Calculations on an O atom (in C8H11O2Si; bonded to C and Si; accepting an H bond from O) of the adsorbed product of the step O-H* + SiPh(OMe)3 → O-SiPh(OMe)2* + MeOH on amorphous SiO<sub>2</sub> with 4.1 OH groups/nm² (surface coverage 0.69 nm⁻²) with r²SCAN+rVV10 (remark: one small patch, and a learned potential made the glass; the surface is metastable, as it has a lower form; the product may have lower forms) yield an oxygen–carbon bond length of 1.44 angstrom, an oxygen–silicon bond length of 1.65 angstrom, a H···A distance as acceptor A in O–H···A of 1.80 angstrom and a vertical offset Δz from the highest non-H atom of the pre-adsorption surface of 1.0 angstrom.

With r²SCAN+rVV10, we obtain for an O atom (bonded to C, and to 2 Mo of the surface) of intact adsorbed tBuCOOH on half-monolayer (2×1) phase of O in triply coordinated sites on Mo(110) (surface coverage 0.89 nm⁻²) an oxygen–carbon bond length of 1.27 angstrom, a minimum O–Mo bond distance to the substrate of 2.22 angstrom, a largest O(adsorbate)–Mo(surface) bond distance of 2.40 angstrom and a vertical offset Δz from the highest non-H atom of the pre-adsorption surface of 0.8 angstrom.

With r²SCAN+rVV10, we obtain for an O atom (in C5H7O2; bonded to C, and to 2 Hf of the surface) of reacted acetylacetone (enol) (split into C5H7O2 (on Hf) and H (on N)) on aminated (001)-oriented monoclinic HfO<sub>2</sub> with surface densities of 3.8 nm⁻² for bridging NH<sub>2</sub> and 3.8 nm⁻² for bridging OH (surface coverage 0.95 nm⁻²) (remark: the surface is metastable, as it has a lower form; other products may be lower) an oxygen–carbon bond length of 1.30 angstrom, a minimum O–Hf bond distance to the substrate of 2.29 angstrom, a largest O(adsorbate)–Hf(surface) bond distance of 2.32 angstrom and a vertical offset Δz from the highest non-H atom of the pre-adsorption surface of 0.0 angstrom.

With r²SCAN+rVV10, we obtain for an O atom (bonded to C and Hf, and to Ru of the surface; one of 3 alike) of intact adsorbed Hf(OMe)4 on bare Ru(0001) (coverage 0.99 per nm²) an oxygen–carbon bond length of 1.41 angstrom, an oxygen–hafnium bond length of 2.10 angstrom, an O–Ru bond length to the surface of 2.15 angstrom and a vertical offset Δz from the highest non-H atom of the pre-adsorption surface of 2.2 angstrom.